DFT results

In experiments on AlAs (zincblende, F-43m), the density is 3.76 g/cm³. r2SCAN predicts that B1 AlAs has a density of 4.652 g/cm³, a mean nearest-neighbor separation of 2.630 Å, a unit cell dimension a of 5.260 Å and a minimum Al–neighbor distance d_min of 2.630 Å.

PET-MAD-S 1.6 (machine-learned potential) gives hcp Pt (P63/mmc) (remark: without LO-TO splitting) an ω_max(Γ) of 164 cm⁻¹.

PBEsol gives purple plague (AuAl2) (Fm-3m) (-0.5% uniaxial strain along [111]) (remark: without LO-TO splitting) an ω_max(Γ) of 266 cm⁻¹.

PBEsol predicts that PdCoGaAl (No. 99) (at 4 GPa) has a dilatation ΔV/V of -2.090 %.

r²SCAN+D3(BJ) gives GaAlN2 (No. 156) an average electron effective mass of 0.25 m₀.

PBEsol predicts that Pb2STe (No. 166) (+1% biaxial strain in the (11-20) plane, other dimensions held) has a mean nearest-neighbor separation of 3.045 Å, a d_min(Te–first shell) of 3.209 Å and a longest Te–neighbour distance in the first coordination sphere of 3.218 Å.

PET-OMat-S (machine-learned potential) predicts that MgCo3O4 (No. 6) (remark: without LO-TO splitting) has an ω_max(Γ) of 517 cm⁻¹.

PBE predicts that SnGe6Si (Pm) has an enthalpy of formation of 0.05 eV atom⁻¹.

PBE predicts that Sr2LaTaAs4 (No. 12) (+0.5% uniaxial strain along [010]) has a density of states N(E) averaged over approximately EF ± 0.2 eV of 0.206 states/eV per atom, an E_strained − E_unstrained of 0.155 meV/atom and a longitudinal stress in uniaxial tension (+) or compression (−) of 0.385 GPa.

LDA predicts that Na2O (No. 224) (at 2 GPa) has a lowest optical phonon frequency at Γ (imaginary shown as negative) of -92.26 cm⁻¹.

PBE predicts that PdNi (No. 166) (-1.5% biaxial strain in the (0001) plane) has a magnetization M of 0.54 μ_B/atom.

PBE predicts that SnGe2Si3N8 (No. 6) (+1.2% biaxial strain in the (010) plane) has a lowest optical phonon frequency at Γ (imaginary shown as negative) of 91.19 cm⁻¹, a mean electronic dielectric constant ε∞ of 5.065 and a directionally averaged long-wavelength refractive index of 2.251.